Computed values

| crystal | case | method | remark | adsorption energy (negative if bound) [eV] |
|---|---|---|---|---|
| (CH3)3CNH2 adsorbed on (110)-oriented Mo precovered with ethylbenzene at 1.7 × 10¹⁴ molecules/cm² | 1.75 nm² cell, PhEt: ethylbenzene | rev-vdW-DF2 | this method missed its lab check on clean surfaces; the search may have missed a lower arrangement of the layer | -1.13 |